clean m-HfO₂(001), surface O atom (bonded to 2 Hf; accepting an H bond from O; level with the adsorbate-free surface's top heavy atom) beside intact adsorbed H2O2, adsorbate coverage of 0.95 per nm² by r²SCAN on r²SCAN+rVV10 geometries (remark: the surface is metastable, as it has a lower form; at best metastable, as a reacted form is lower; a bond of the surface opens) → Q_Bader of O (ground state) -1.27 e, Bader charge of O with the core hole (hole charge included) -0.76 e
hexagonal La₂O₃, Al–Sr defect pair (Al_La–Sr_La), q = -1 by r2SCAN meta-GGA → atoms-in-molecules (AIM) charge of one oxygen atom 1.3 Å from the defect's center -1.50 e, atoms-in-molecules (AIM) charge of one oxygen atom 1.7 Å from the defect's center -1.54 e, O Bader charge averaged over 2 atoms located 2.9 Å from the center of the defect -1.53 e, O Bader charge averaged over 2 atoms located 3.0 Å from the center of the defect -1.38 e, La Bader charge averaged over 2 atoms located 3.2 Å from the center of the defect 2.08 e, O Bader charge averaged over 2 atoms located 3.4 Å from the center of the defect -1.44 e
monoclinic ZrO2 in P21/c, Si on Zr's site next to Ti on Zr's site, charge 0 by r2SCAN meta-GGA → atoms-in-molecules (AIM) charge of one oxygen atom 2.8 Å from the defect's center -1.51 e, atoms-in-molecules (AIM) charge of one oxygen atom 2.9 Å from the defect's center -1.30 e, atoms-in-molecules (AIM) charge of one oxygen atom 3.2 Å from the defect's center -1.29 e, atoms-in-molecules (AIM) charge of one zirconium atom 3.2 Å from the defect's center 2.66 e, atoms-in-molecules (AIM) charge of one oxygen atom 3.5 Å from the defect's center -1.32 e, atoms-in-molecules (AIM) charge of one oxygen atom 4.0 Å from the defect's center -1.30 e
bare (101̄0) facet of hexagonal wurtzite ZnO, surface O atom (bonded to 3 Zn, and to Ti of the adsorbate; level with the adsorbate-free surface's top heavy atom; one of 2 alike) beside the adsorbed product of the step Ti(OiPr)4 → Ti(OiPr)3* + OiPr*, adsorbate coverage of 0.75 per nm² by r²SCAN on r²SCAN+rVV10 geometries (remark: the product may have lower forms) → Q_Bader of O (ground state) -1.24 e, Bader charge of O with the core hole (hole charge included) -0.80 e, spread of the O 1s initial-state shifts across like atoms (highest minus lowest) 0.17 eV